DFT results

Calculations on Hf on La's site next to Y on La's site in hexagonal La2O3 (space group P-3m1) (in its lowest form at each charge) with DD-r2SCAN (remark: its two charges lie on unlike sites or axes; not checked against measurements) yield a (+/0) thermodynamic transition level above the valence band edge of 5.39 eV, a dε(+1/0)/dP, referenced to the VBM of 28 meV/GPa and a pressure coefficient of the depth of the (+1/0) charge transition level below the conduction band edge of -25 meV/GPa.
With rev-vdW-DF2, we obtain for an ordered monolayer of the thiol C18H38S (R-SH → RS* + H*, R = octadecyl, H* on a surface anion) on clean alpha-Al2O3 (1-102) (surface density 4.11 molecules per nm², 1 in each cell) (remark: not checked against measurements) an average reaction energy per adsorbate (uncoated surface and gas as reference, negative = favourable) of -2.96 eV and a SAM formation energy per area vs the unfunctionalized surface and gas-phase precursor (favorable when negative) of -12.2 eV/nm².
With optB88-vdW//rev-vdW-DF2, we obtain for O adatom on Mo(321) precovered with 6.3 I atoms per nm² (lateral cell area: 1.11 nm²) (remark: the same calculation in rev-vdW-DF2 missed its lab check on clean surfaces) a formation energy relative to H2O(g) and H2(g) of -1.38 eV and a ΔE_ads relative to the clean surface (positive = weaker adsorption) of 0.50 eV.
With r2SCAN+rVV10, we obtain for a Si dangling bond (backed by three O) near the interface of SiO2 on Si(001) (model 2) (2.6 Å into the amorphous SiO2 from interface 1, total charge 0, reaction: Si• + HCl → Si-Cl + H) (remark: one path at one site in one model; not checked against measurements) a ΔE_rxn (separated reactants → separated products) of -0.22 eV.
With DFT (r2SCAN), we obtain for a Ga atom (bonded to 4 O; 2.50 Å from the defect) at interstitial H (charge -1; as H on metal; nearest metals Ga at 1.6 Å, Ga at 2.3 Å, Ga at 2.5 Å, Ga at 2.7 Å and Ga at 3.0 Å) in amorphous mixed oxide of indium, gallium and zinc in the atomic proportions 2:3:1 (remark: not checked against measurements; a learned potential made the glass; usually not the lowest form at this charge; without the cell's charged background, about 0.2 eV higher per unit of positive charge; with the core hole its sign may differ) a Ga 1s BE shift (initial state only) vs. mean Ga BE of the defect-free film of 0.11 eV and a defect-induced initial-state shift in the Ga 1s binding energy of the same atom of 0.08 eV.
With r2SCAN+rVV10, we obtain for a gain peak (mostly the antisymmetric C-H stretch of CH3 bonded to N) in the infrared difference spectrum (after less before, reacting groups only, field normal to the surface, 20 cm-1 line width) of the step N-Hf(NH2)(NMe2)2* + NH3 → N-Hf(NH2)2(NMe2)* + HNMe2 (earlier: Hf(NMe2)4 binds at N-H and loses NMe2 as HNMe2, then NH3 replaces the grafted group's NMe2 with NH2, releasing HNMe2) on (0001) surface of β-Si3N4 bearing 6.0 NH2 and 6.0 NH per square nanometer (A_cell = 1.5 nm²) (remark: not checked against measurements; the product may have lower forms) a ΔI_IR gained per cell (equal-height single line) of 3.5 km/mol.
Calculations on SrHfO3 perovskite (1 Zn_Hf + 1 O vacancy per 8 f.u.) (most stable configuration found, fully relaxed, P1 symmetry, pseudocubic a ≤ b ≤ c) with DFT (LDA) (remark: the same calculation in r2SCAN+rVV10 missed its lab check) yield a soft-mode frequency along the a axis of 130 cm^-1, a soft-mode frequency ω_s in the b direction of 201 cm^-1, a soft-mode frequency (E ∥ c) of 213 cm^-1, a fraction of the a-axis ionic permittivity due to the soft mode of 0.11, a Δε_soft/ε_ion along b of 0.14 and a fractional soft-mode contribution to ε_ion along c of 0.09.
Calculations on a gain peak (mostly the O-H stretch of weakly hydrogen-bonded OH bonded to Si; the higher in wavenumber of 2 such) in the infrared difference spectrum (after less before, reacting groups only, field normal to the surface, 20 cm-1 line width) of the step Zn-O-H* + HfCl4 → Zn-O-HfCl3* + HCl (earlier: ZnMe2 binds at O-H and loses Me as CH4, then H2O replaces the grafted group's Me with OH, releasing CH4) on α-cristobalite SiO2(101) with 4.9 single silanols per nm² (1.6 nm² cell) with r2SCAN+rVV10 (remark: such values missed their lab check in r2SCAN+rVV10; the product may have lower forms) yield a harmonic wavenumber of 3797 cm^-1.
Calculations on an O atom (bonded to 2 Ga and 1 Zn; to 3 Ga and 1 Zn without the defect; 3.45 Å from the defect) at interstitial H (charge -1; as a hydroxyl; nearest metals Ga at 2.5 Å, Ga at 2.5 Å, Ga at 2.7 Å, Ga at 2.9 Å and Zn at 2.9 Å) in amorphous mixed oxide of indium, gallium and zinc in the atomic proportions 1:4:1 with DFT (r2SCAN) (remark: not checked against measurements; a learned potential made the glass; metals trap two of the electrons, and in HSE06 such forms are almost never as stable as charge +1; includes a lasting rearrangement of the glass; without the cell's charged background, about 0.2 eV higher per unit of positive charge; with the core hole its sign may differ) yield an O 1s BE shift (initial state only) vs. mean O BE of the defect-free film of 0.03 eV and a defect-induced initial-state shift in the O 1s binding energy of the same atom of 0.12 eV.
With r2SCAN+rVV10, we obtain for the reaction Ga(C2H5)2* → GaC2H5* + H* + C2H4(g) (β-hydride elimination; the group's β H atom goes to a surface Ga atom that is three or more bonds from its site) at two bonded surface atoms (Ga-H and P-Ga(C2H5)2) on GaP(110), otherwise clean (lateral cell size 1.25 nm²) (remark: its k-points omit Γ, so the gap may be too wide) a vacuum-referenced highest occupied level of the unreacted slab of -5.23 eV, a vacuum-referenced LUMO level of the slab prior to the reaction of -3.31 eV and a post-reaction HOMO level of the slab relative to E_vac (any gaseous by-product removed) of -5.30 eV.
With rev-vdW-DF2, we obtain for an ordered monolayer of the phosphonic acid C8H19O3P (R-PO(OH)2 → RPO3H* + ½ H2, R = octyl) on bare θ-TaN(0001), ending in Ta (3.84 molecules per nm², 2 per cell) (remark: a head's P has sunk onto the metal, so it's no plain phosphonate; a packing that reacted further is lower, so the layer may not last; a proton has passed between the heads, so the equation gives their average form) a N_gauche in the tails of 0 per cell, a number of adsorbate–surface bonds averaged over the molecules of 3 per molecule and a mean O_ads–Ta_surf bond length of 2.12 Å.
With r2SCAN+rVV10, we obtain for a vacuum-separated ZrO2 (011) slab containing 8 cation planes and constructed from the non-centrosymmetric orthorhombic structure (space group Pca2_1) (polar axis c, with 1 × (O added as a peroxide) on each face per 38 Å² cell, faces named by its polarization as cut) (remark: not checked against measurements; the film left that phase as it relaxed, and what it became depends on the search; the bare film is only metastable) an oxygen adsorption energy E_ads per adatom in the peroxo configuration, with respect to the clean film and O2 (exothermic if negative) of -0.793 eV.